Calculated properties

## Rh(CH2CHCH)(CO)2* dissociation into Rh(CO)2* and CH2CHCH* on Rh(100)
harmonic transition-state theory on optB88-vdW//rev-vdW-DF2 results
remark: the same calculation in rev-vdW-DF2 missed its lab check on barriers
log10 of the forward rate constant in s⁻¹ (200 °C): 10.9
log10 of the forward rate constant in s⁻¹ (300 °C): 11.3
log10 of the forward rate constant in s⁻¹ (400 °C): 11.6
log10 of the backward rate constant in s⁻¹ (300 °C, per site at unit coverages): 9.1

## reaction NiCp(NO)* → Ni(NO)* + (Cp)* on Ni/Si-terminated NiSi(010) (axes b < a < c)
harmonic transition-state theory on rev-vdW-DF2 results
remark: this method missed its lab check on barriers; no saddle, and the path may rise further
log10 of the forward rate constant in s⁻¹ (200 °C): 4.6
log10 of the forward rate constant in s⁻¹ (300 °C): 6.1
log10 of the forward rate constant in s⁻¹ (400 °C): 7.1
log10 of the backward rate constant in s⁻¹ (300 °C, per site at unit coverages): 3.3
log10 of the reaction probability per collision from the gas (300 °C): 0.0

## the reaction Al(acac)(CH3)2* → Al(acac)(CH3)* + CH3* on Al/Cu-terminated θ-CuAl2(101), acac: acetylacetonate
harmonic transition-state theory on rev-vdW-DF2 results
remark: this method missed its lab check on barriers
log10 of the forward rate constant in s⁻¹ (200 °C): 5.0
log10 of the forward rate constant in s⁻¹ (300 °C): 6.3
log10 of the forward rate constant in s⁻¹ (400 °C): 7.2
log10 of the backward rate constant in s⁻¹ (300 °C, per site at unit coverages): 1.9
log10 of the reaction probability per collision from the gas (300 °C): -3.8

## the reaction TiBr4* + SiI3* → TiBr3* + SiBrI3* on Si/Ti-terminated C54-TiSi2(131) (axes a < b < c)
harmonic transition-state theory on optB88-vdW//rev-vdW-DF2 results
remark: the same calculation in rev-vdW-DF2 missed its lab check on barriers; a reactant or product has no intact minimum; further bonds break past the saddle
log10 of the forward rate constant in s⁻¹ (200 °C, per site at unit coverages): 2.5
log10 of the forward rate constant in s⁻¹ (300 °C, per site at unit coverages): 4.3
log10 of the forward rate constant in s⁻¹ (400 °C, per site at unit coverages): 5.5

## MoO2Br2* + Si* → MoO2Br* + SiBr* on tetragonal MoSi2(110) with mixed Mo/Si termination
harmonic transition-state theory on RPBE//rev-vdW-DF2 results
log10 of the forward rate constant in s⁻¹ (200 °C, per site at unit coverages): 4.7
log10 of the forward rate constant in s⁻¹ (300 °C, per site at unit coverages): 6.3
log10 of the forward rate constant in s⁻¹ (400 °C, per site at unit coverages): 7.4
log10 of the backward rate constant in s⁻¹ (300 °C, per site at unit coverages): 8.3

## Ir(acac)(CO)2* → Ir(CO)2* + acac* step on iridium (111) precovered with 11.2 Al per nm², 1.61 nm² cell, acac: acetylacetonate
harmonic transition-state theory on optB88-vdW//rev-vdW-DF2 results
remark: the same calculation in rev-vdW-DF2 missed its lab check on clean surfaces' barriers; the surface itself rearranges; a bond is so stretched that an adsorbate may be little more than its pieces; the layer rearranges into a higher form than its reference, and a lower one may exist; it may split as it lands; the search may have missed a lower arrangement of the layer; no saddle was found on the path; may be too fast, as any rise to the separated fragments isn't counted
log10 of the forward rate constant in s⁻¹ (200 °C): 12.8
log10 of the forward rate constant in s⁻¹ (300 °C): 12.9
log10 of the forward rate constant in s⁻¹ (400 °C): 13.0

## reaction H2O* + Cl* → HCl* + OH* on Al-terminated NiAl(100)
harmonic transition-state theory on rev-vdW-DF2 results
remark: this method missed its lab check on barriers; freeing the products takes more than this barrier; a lower minimum lies just before the saddle; no saddle, and the path may rise further; a reactant or product has no intact minimum
log10 of the forward rate constant in s⁻¹ (200 °C, per site at unit coverages): 5.0
log10 of the forward rate constant in s⁻¹ (300 °C, per site at unit coverages): 6.4
log10 of the forward rate constant in s⁻¹ (400 °C, per site at unit coverages): 7.4

## AlH(CH3)2* → Al(CH3)2* + H* on the Al-terminated RuAl(100) surface with 6.5 CH3/nm² preadsorbed, supercell area of 1.07 nm²
harmonic transition-state theory on r2SCAN+rVV10//rev-vdW-DF2 results
remark: the same calculation in rev-vdW-DF2 missed its lab check on clean surfaces' barriers; the barrier may be too high, as the path starts above the reactants' lowest state; the layer rearranges into a higher form than its reference, and a lower one may exist
log10 of the forward rate constant in s⁻¹ (200 °C): -2.4
log10 of the forward rate constant in s⁻¹ (300 °C): 0.4
log10 of the forward rate constant in s⁻¹ (400 °C): 2.3
log10 of the reaction probability per collision from the gas (300 °C, if the layer doesn't block it): -6.2

## reaction Mo(CH2CHCH2)Cp(CO)2* → Mo(CH2CHCH2)(CO)2* + (Cp)* on Mo(111)
harmonic transition-state theory on optB88-vdW//rev-vdW-DF2 results
remark: the same calculation in rev-vdW-DF2 missed its lab check on barriers; the barrier may be far too high, as the path may not begin at the reactant's lowest pose; only an estimate, as no saddle converged
log10 of the forward rate constant in s⁻¹ (200 °C): 1.0
log10 of the forward rate constant in s⁻¹ (300 °C): 3.3
log10 of the forward rate constant in s⁻¹ (400 °C): 5.0
log10 of the backward rate constant in s⁻¹ (300 °C, per site at unit coverages): -6.3
log10 of the reaction probability per collision from the gas (300 °C): 0.0

## Hf(NH2)Br2(ads) → Hf(NH)Br2(ads) + H(ads) on HfN(100) with mixed Hf/N termination
harmonic transition-state theory on rev-vdW-DF2 results
remark: this method missed its lab check on barriers; the barrier may be too low, as DFT didn't follow the whole path
log10 of the forward rate constant in s⁻¹ (200 °C): 7.6
log10 of the forward rate constant in s⁻¹ (300 °C): 8.5
log10 of the forward rate constant in s⁻¹ (400 °C): 9.2
log10 of the backward rate constant in s⁻¹ (300 °C, per site at unit coverages): 3.7

## reaction (Cp)* → CHCHCHCHCH* on Si-terminated Mo5Si3(110)
harmonic transition-state theory on rev-vdW-DF2 results
remark: this method missed its lab check on barriers
log10 of the forward rate constant in s⁻¹ (200 °C): 6.7
log10 of the forward rate constant in s⁻¹ (300 °C): 7.8
log10 of the forward rate constant in s⁻¹ (400 °C): 8.6
log10 of the backward rate constant in s⁻¹ (300 °C): 4.5

## reaction HCl* → Cl* + H* on Ru/Si-terminated CsCl-type RuSi(110) precovered with 6.2 P per nm², supercell area of 0.97 nm²
harmonic transition-state theory on r2SCAN+rVV10//rev-vdW-DF2 results
remark: the same calculation in rev-vdW-DF2 missed its lab check on clean surfaces' barriers
log10 of the forward rate constant in s⁻¹ (200 °C): 8.5
log10 of the forward rate constant in s⁻¹ (300 °C): 9.0
log10 of the forward rate constant in s⁻¹ (400 °C): 9.4
log10 of the reaction probability per collision from the gas (300 °C): -2.8

## reaction Zr(MeCp)* → Zr(cyclo[C(CH3)CHCCHCH])* + H* on Al-terminated D023-ZrAl3(110)
harmonic transition-state theory on RPBE//rev-vdW-DF2 results
log10 of the forward rate constant in s⁻¹ (200 °C): -6.2
log10 of the forward rate constant in s⁻¹ (300 °C): -2.9
log10 of the forward rate constant in s⁻¹ (400 °C): -0.6
log10 of the backward rate constant in s⁻¹ (300 °C, per site at unit coverages): 2.7

## reaction Ru(EtCp)(dmpd)* → Ru(cyclo[C(CH2CH3)CCHCHCH])(dmpd)* + H* on Ru(10-15) precovered with 11.8 H per nm², 1.69 nm² cell, dmpd: 2,4-dimethylpentadienyl
harmonic transition-state theory on RPBE//rev-vdW-DF2 results
remark: the barrier may be far too high, as the path may not begin at the reactant's lowest pose; may be too fast, as any rise to the separated fragments isn't counted; the reactant is unbound in this method, so this means little
log10 of the forward rate constant in s⁻¹ (200 °C): 0.5
log10 of the forward rate constant in s⁻¹ (300 °C): 2.6
log10 of the forward rate constant in s⁻¹ (400 °C): 4.2

## reaction Al(N(CH3)2)(hfac)* → Al(N(CH3)2)* + hfac* on Al/Cu-terminated η2-CuAl(001) (axes b < c < a), hfac: hexafluoroacetylacetonate
harmonic transition-state theory on RPBE//rev-vdW-DF2 results
remark: the barrier may be too low, as DFT didn't follow the whole path
log10 of the forward rate constant in s⁻¹ (200 °C): -1.4
log10 of the forward rate constant in s⁻¹ (300 °C): 1.3
log10 of the forward rate constant in s⁻¹ (400 °C): 3.1
log10 of the backward rate constant in s⁻¹ (300 °C, per site at unit coverages): 5.5

## splitting of CH2CH* into CH2* + CH* on the mixed cobalt/silicon-terminated CoSi2(110) surface
harmonic transition-state theory on r2SCAN+rVV10//rev-vdW-DF2 results
remark: the same calculation in rev-vdW-DF2 missed its lab check on barriers
log10 of the forward rate constant in s⁻¹ (200 °C): 1.0
log10 of the forward rate constant in s⁻¹ (300 °C): 3.0
log10 of the forward rate constant in s⁻¹ (400 °C): 4.5
log10 of the backward rate constant in s⁻¹ (300 °C, per site at unit coverages): 0.2

## the reaction Si2Cl6* → 2 SiCl3* on Co/Si-terminated CoSi(100) precovered with 1.3 iPr-amd per nm², 1.56 nm² cell, iPr-amd: N,N'-diisopropylacetamidinate
harmonic transition-state theory on optB88-vdW//rev-vdW-DF2 results
remark: the same calculation in rev-vdW-DF2 missed its lab check on clean surfaces' barriers; only an estimate, as no saddle converged; may be too fast, as any rise to the separated fragments isn't counted
log10 of the forward rate constant in s⁻¹ (200 °C): 6.0
log10 of the forward rate constant in s⁻¹ (300 °C): 7.1
log10 of the forward rate constant in s⁻¹ (400 °C): 7.9
log10 of the reaction probability per collision from the gas (300 °C, if the layer doesn't block it): 0.0

## CH3CHC* → CH2CHC* + H* on Pt(111)
harmonic transition-state theory on RPBE//rev-vdW-DF2 results
log10 of the forward rate constant in s⁻¹ (200 °C): 3.6
log10 of the forward rate constant in s⁻¹ (300 °C): 5.2
log10 of the forward rate constant in s⁻¹ (400 °C): 6.4
log10 of the backward rate constant in s⁻¹ (300 °C, per site at unit coverages): 8.0

## reaction SiH3CH3* → CH3* + SiH3* on Ni-terminated δ-Ni2Si(100) (axes b < a < c) precovered with 2.9 CH2CHCH2 per nm², supercell area of 1.05 nm²
harmonic transition-state theory on optB88-vdW//rev-vdW-DF2 results
remark: the same calculation in rev-vdW-DF2 missed its lab check on clean surfaces' barriers; the layer rearranges into a higher form than its reference, and a lower one may exist; the barrier may be too high, as the path starts above the reactants' lowest state; an earlier saddle may be higher
log10 of the forward rate constant in s⁻¹ (200 °C): -1.0
log10 of the forward rate constant in s⁻¹ (300 °C): 1.4
log10 of the forward rate constant in s⁻¹ (400 °C): 3.0
log10 of the backward rate constant in s⁻¹ (300 °C, per site at unit coverages): 5.3

## reaction H2* → 2 H* on Si-terminated PtSi(011) (axes b < a < c) precovered with 5.1 H per nm², supercell area of 1.58 nm²
harmonic transition-state theory on RPBE//rev-vdW-DF2 results
log10 of the forward rate constant in s⁻¹ (200 °C): 0.9
log10 of the forward rate constant in s⁻¹ (300 °C): 2.5
log10 of the forward rate constant in s⁻¹ (400 °C): 3.6
log10 of the backward rate constant in s⁻¹ (300 °C, per site at unit coverages): 8.9
log10 of the reaction probability per collision from the gas (300 °C, if the layer doesn't block it): -10.0

## SiH3CH3* → SiH2CH3* + H* on tetragonal WSi2(112), Si-terminated, 4.0 N(CH3)2 nm⁻² precoverage, supercell area of 1.24 nm²
harmonic transition-state theory on r2SCAN+rVV10//rev-vdW-DF2 results
remark: the same calculation in rev-vdW-DF2 missed its lab check on clean surfaces' barriers
log10 of the forward rate constant in s⁻¹ (200 °C): 2.2
log10 of the forward rate constant in s⁻¹ (300 °C): 3.7
log10 of the forward rate constant in s⁻¹ (400 °C): 4.7
log10 of the backward rate constant in s⁻¹ (300 °C, per site at unit coverages): -0.3
log10 of the reaction probability per collision from the gas (300 °C, if the layer doesn't block it): -9.0

## splitting of adsorbed SiH2Cl2 into adsorbed SiH2Cl and one chlorine adatom on Si-terminated NbSi2(10-12) with silicon predeposited at an areal density of 13.7 atoms/nm², supercell area of 1.53 nm²
harmonic transition-state theory on r2SCAN+rVV10//rev-vdW-DF2 results
remark: the same calculation in rev-vdW-DF2 missed its lab check on clean surfaces' barriers; the layer has a lower arrangement that the search missed
log10 of the forward rate constant in s⁻¹ (200 °C): 5.6
log10 of the forward rate constant in s⁻¹ (300 °C): 6.6
log10 of the forward rate constant in s⁻¹ (400 °C): 7.4
log10 of the reaction probability per collision from the gas (300 °C): -5.5

## elementary step SiH2Cl2* → SiHCl2* + H* on the Si termination of TaSi2(10-12) at 15.7 nm⁻² F precoverage, supercell area of 1.53 nm²
harmonic transition-state theory on RPBE//rev-vdW-DF2 results
remark: the surface itself rearranges; the layer rearranges into a lower form than its reference; it may split as it lands; the layer has a lower arrangement that the search missed; counts from the reactant's rearranged layer; the search may have missed a lower arrangement of the layer; may include a further rebuilding of the surface; the reactant is unbound in this method, so this means little
log10 of the forward rate constant in s⁻¹ (200 °C): -13.4
log10 of the forward rate constant in s⁻¹ (300 °C): -9.0
log10 of the forward rate constant in s⁻¹ (400 °C): -5.9